formula; method; remark; result; measured
F-43m SiC(110) on F-43m GaSb(110); r2SCAN+rVV10; -; "separation work 1.89 J/m^2; shortest interatomic distance across the interface 2.03 Å; interfacial dipole 0.74 eV"; -
Imma zinc orthostannate (001) [spinel (100)] with an I41/amd tin(100) overlayer; r2SCAN+rVV10; this method failed a lab check: work of separation; separation work 1.00 J/m^2; -
R-3m bismuth(0001) with a P63/mmc zinc(0001) overlayer; r2SCAN+rVV10; -; "separation work 0.59 J/m^2; shortest interatomic distance across the interface 2.91 Å; contact potential difference Φ(Zn) − Φ(Bi) 0.08 eV"; -
indium(101)/silicon carbide (11−20) (4H structure); r2SCAN+rVV10; this method failed its lab check; "ideal work of separation (W_sep) 1.67 J/m^2; work of adhesion Wad (at most 2γ_metal) 1.03 J/m^2; equilibrium contact angle 0 degrees"; In on SiC: work of adhesion 0.175 J/m² (1073 K, liquid metal)
Pca21 CoAsS(010) on P-43m Cu3VSe4(100); r2SCAN+rVV10; -; "separation work 0.71 J/m^2; shortest interatomic distance across the interface 2.29 Å; interfacial dipole 0.06 eV"; -
P6/mmm NbB2(10-11) on P63mc InN(10-10); r2SCAN+rVV10; this method failed a lab check: work of separation; separation work 2.36 J/m^2; -
Pm-3m ErMg(100) with a Pm-3m ScPt3(100) overlayer; r2SCAN+rVV10; -; "separation work 4.49 J/m^2; shortest interatomic distance across the interface 2.55 Å; contact potential difference Φ(ScPt3) − Φ(ErMg) 2.17 eV"; -
P42/mnm MgF2(100) on Fd-3m La2Hf2O7(110); r2SCAN+rVV10; -; "separation work 0.63 J/m^2; shortest interatomic distance across the interface 1.91 Å; interfacial dipole 0.86 eV"; -
C2/m arsenic telluride (001) with an I41/a SrZnF4(001) overlayer; r2SCAN+rVV10; -; "separation work 0.27 J/m^2; shortest interatomic distance across the interface 2.90 Å; interfacial dipole -0.04 eV"; -
bilayer of GeAsSe; r2SCAN+rVV10; -; "interfacial work of separation 0.275 J/m^2; interlayer sliding stiffness 21.8 GPa/nm; gap between the layers' outermost nuclei 2.640 Å"; -
P-6m2 NbN(10-10) on F-43m GaP(110); r2SCAN+rVV10; this method failed a lab check: work of separation; separation work 0.76 J/m^2; -
Pmn21 silver thiophosphate (010) with a P42/mnm tantalum dioxide (100) overlayer; r2SCAN+rVV10; this method failed a lab check: work of separation; separation work 0.51 J/m^2; -
P42/mmc platinum(II) sulfide (101) with an I41/amd dimolybdenum nitride (001) overlayer; r2SCAN+rVV10; this method failed a lab check: work of separation; separation work 2.50 J/m^2; -
Fm-3m Co2FeAl(100) with a Cmcm zirconium disilicide (010) overlayer; r2SCAN+rVV10; -; "separation work 4.94 J/m^2; shortest interatomic distance across the interface 2.16 Å; contact potential difference Φ(ZrSi2) − Φ(Co2FeAl) 1.23 eV"; -
rhodium(111)/YLF(112) (scheelite type); r2SCAN+rVV10; this method failed a lab check: a work of adhesion's change between two substrates; "ideal work of separation (W_sep) 0.58 J/m^2; work of adhesion Wad (at most 2γ_metal) 0.58 J/m^2; equilibrium contact angle 141 degrees"; -
Fd-3m Ge(110) on F-43m ZnSe(110); r2SCAN+rVV10; -; "separation work 1.53 J/m^2; shortest interatomic distance across the interface 2.39 Å; interfacial dipole 0.09 eV"; -